Simulation summary

Within PBEsol, TiSnTe4 (P-3m1) is found to have a density of electronic states g(E) within roughly 0.4 eV on either side of the Fermi level of 0.581 states/eV per atom.
Fe3Ni6GeSi2 (#164) was studied in PBEsol (remark: doubtful), where its density of electronic states g(E) within roughly 0.4 eV on either side of the Fermi level equals 0.959 states/eV per atom.
Within PBE, La4FeCuO8 (#65) is found to have a density of electronic states g(E) within roughly 0.4 eV on either side of the Fermi level of 0.062 states/eV per atom, a spin polarization around the Fermi energy of 58.15 % and a largest atomic spin magnetic moment of 2.843 μ_B.
TiTaNbCo9 (#99) (+2.4% biaxial strain parallel to (001), zero out-of-plane strain) was studied in PBEsol, where its density of electronic states g(E) within roughly 0.4 eV on either side of the Fermi level equals 1.244 states/eV per atom and its mean in-plane stress σ∥ (positive = tensile) equals 12.30 GPa.
Within r²SCAN, Fe3CoNi8 (#10) (+0.75% [001] uniaxial strain) is found to have a density of electronic states g(E) within roughly 0.4 eV on either side of the Fermi level of 0.561 states/eV per atom, a spin polarization around the Fermi energy of -47.75 % and a largest atomic spin magnetic moment of 3.201 μ_B.
V5B2Si (I4/mcm) (+1% uniaxial strain along [001]) was studied in r²SCAN, where its density of electronic states g(E) within roughly 0.4 eV on either side of the Fermi level equals 0.430 states/eV per atom, its ΔE vs. the undeformed cell equals 1.299 meV atom⁻¹ and its longitudinal stress in uniaxial tension (+) or compression (−) equals 3.821 GPa.
B2NP (#156) (at a pressure of 2 GPa) was studied in r2SCAN+rVV10 (remark: doubtful: the average over energy may be far from the value at the Fermi level itself, and can even change the other way), where its density of electronic states g(E) within roughly 0.4 eV on either side of the Fermi level equals 0.222 states/eV per atom.
HfCo6Ge4Si2 (P-6m2) (-1% biaxial strain in the (11-20) plane) was studied in PBEsol, where its density of electronic states g(E) within roughly 0.4 eV on either side of the Fermi level equals 0.651 states/eV per atom, its ΔE vs. the undeformed cell equals 3.694 meV atom⁻¹ and its mean in-plane stress σ∥ (positive = tensile) equals -4.781 GPa.
Within LDA, TaMnB4 (#47) is found to have a density of electronic states g(E) within roughly 0.4 eV on either side of the Fermi level of 0.407 states/eV per atom and a largest atomic spin magnetic moment of 1.794 μ_B.
Within PBE, MgSb2O5 (#63) is found to have a density of electronic states g(E) within roughly 0.4 eV on either side of the Fermi level of 0.209 states/eV per atom.
PdNi2 (#71) (spin polarisation off) was studied in r²SCAN (remark: doubtful), where its density of electronic states g(E) within roughly 0.4 eV on either side of the Fermi level equals 1.987 states/eV per atom.
Fe4C (#221) (spin polarisation off) was studied in rSCAN, where its density of electronic states g(E) within roughly 0.4 eV on either side of the Fermi level equals 1.810 states/eV per atom.
Within SCAN, Ti2AlO4 (#227) (at a pressure of 9 GPa) is found to have a density of electronic states g(E) within roughly 0.4 eV on either side of the Fermi level of 0.459 states/eV per atom.
ReTe2 (#205) was studied in LDA (remark: doubtful), where its density of electronic states g(E) within roughly 0.4 eV on either side of the Fermi level equals 1.023 states/eV per atom.
In2B5AlN8 (P3m1) (-2% biaxial strain in the (0001) plane) was studied in PBE, where its density of electronic states g(E) within roughly 0.4 eV on either side of the Fermi level equals 0.089 states/eV per atom, its ΔE vs. the undeformed cell equals 10.75 meV atom⁻¹ and its mean in-plane stress σ∥ (positive = tensile) equals -9.744 GPa.
Within BLYP, Ag2CuIn (#156) is found to have a density of electronic states g(E) within roughly 0.4 eV on either side of the Fermi level of 0.288 states/eV per atom.
PbGa4Te7 (#164) was studied in r2SCAN+D3(BJ), where its density of electronic states g(E) within roughly 0.4 eV on either side of the Fermi level equals 0.358 states/eV per atom.
Ag2InGaTe4 (#40) was studied in PBE, where its density of electronic states g(E) within roughly 0.4 eV on either side of the Fermi level equals 0.197 states/eV per atom.
RuFe2Pt (#123) ((001)-plane biaxial strain: +1%) was studied in PBE, where its density of electronic states g(E) within roughly 0.4 eV on either side of the Fermi level equals 0.941 states/eV per atom and its largest atomic spin magnetic moment equals 2.658 μ_B.
HfV2TiSi8 (#8) was studied in r²SCAN, where its density of electronic states g(E) within roughly 0.4 eV on either side of the Fermi level equals 0.414 states/eV per atom.
VReS2Se2 (#156) (same cell size and shape as MoReS2Se2) was studied in LDA, where its density of electronic states g(E) within roughly 0.4 eV on either side of the Fermi level equals 0.737 states/eV per atom and its largest atomic spin magnetic moment equals 0.000 μ_B.
Within PBEsol, Ba4Bi3 (#220) (remark: doubtful) is found to have a density of electronic states g(E) within roughly 0.4 eV on either side of the Fermi level of 0.610 states/eV per atom.
Within PBE, NiAgAl3 (#156) ((0001)-plane biaxial strain: +3.6%) is found to have a density of electronic states g(E) within roughly 0.4 eV on either side of the Fermi level of 0.242 states/eV per atom, a ΔE vs. the undeformed cell of 28.53 meV atom⁻¹ and a mean in-plane stress σ∥ (positive = tensile) of 7.557 GPa.
HfTi7Si8 (#6) was studied in PBEsol, where its density of electronic states g(E) within roughly 0.4 eV on either side of the Fermi level equals 0.388 states/eV per atom.
Within LDA, RuCoCu4Al6 (#10) is found to have a density of electronic states g(E) within roughly 0.4 eV on either side of the Fermi level of 0.417 states/eV per atom.
Within rev-vdW-DF2, V2WMoTe8 (#25) ((010)-plane biaxial strain: +1.5%) (remark: doubtful) is found to have a density of electronic states g(E) within roughly 0.4 eV on either side of the Fermi level of 0.536 states/eV per atom and a ΔE vs. the undeformed cell of 4.626 meV atom⁻¹.
Within r²SCAN, AuAg2Cu2In7 (#3) ((001)-plane biaxial strain: -3%) is found to have a density of electronic states g(E) within roughly 0.4 eV on either side of the Fermi level of 0.331 states/eV per atom and a mean in-plane stress σ∥ (positive = tensile) of -2.695 GPa.
W2Mo2SeTe7 (#6) (+2% biaxial strain parallel to (001), zero out-of-plane strain) was studied in optB88-vdW, where its density of electronic states g(E) within roughly 0.4 eV on either side of the Fermi level equals 0.364 states/eV per atom.
Within r²SCAN, PdAs (#36) is found to have a density of electronic states g(E) within roughly 0.4 eV on either side of the Fermi level of 0.398 states/eV per atom.
Within LDA, PbSnCl6 (Pmma) (remark: doubtful) is found to have a density of electronic states g(E) within roughly 0.4 eV on either side of the Fermi level of 0.601 states/eV per atom.
La10Ge3Si3 (P-62m) (on the lattice of Y10Ge3Si3) was studied in rev-vdW-DF2, where its density of electronic states g(E) within roughly 0.4 eV on either side of the Fermi level equals 0.919 states/eV per atom.
TaSe2 (#205) was studied in LDA, where its density of electronic states g(E) within roughly 0.4 eV on either side of the Fermi level equals 0.967 states/eV per atom and its total energy per atom referenced to the 2H (trigonal prismatic) polymorph equals 458.3 meV atom⁻¹.